Task: estimate the LAK result for La2LuAl3O9 (Cmmm) (1.5 GPa).
Answer: calculated E_gap 4.00 eV

Task: estimate the PBEsol result for FeB-type titanium monosilicide (Pnma).
Answer: volume 15.1 Å^3/atom

Q: What does r2SCAN+rVV10 give for In3PSb2 (I4/mmm)?
A: The mean density of states in a window of roughly ±0.2 eV centred on EF is 0.566 states/eV per atom.

Q: What does r2SCAN give for MgCu2-type SrAl2 (Fd-3m)?
A: The calculated E_gap is 0.00 eV.

Task: estimate the PBEsol result for Mg6S4TeSe (P3) (-2.4% equibiaxial strain in (0001)).
Answer: E_strain 7.323 meV/atom and average in-plane stress (tensile positive) -2.026 GPa

Task: estimate the PBEsol result for MnFePtNi (Pmmm) (strained +2.25% in shear between [100] and [010]).
Answer: mean density of states in a window of roughly ±0.4 eV centred on EF 0.905 states/eV per atom, maximum local spin moment 3.012 μ_B, E_strain 3.044 meV/atom and shearing stress (τ) 3.511 GPa

Task: estimate the PBEsol result for L12 PdAu3.
Answer: mean density of states in a window of roughly ±0.2 eV centred on EF 0.349 states/eV per atom

Q: What does PBE give for SnSi4Ge5 (I-4m2) (-1.2% equibiaxial strain in (001)) (remark: without LO-TO splitting)?
A: The highest optical phonon frequency at Γ is 392 cm⁻¹.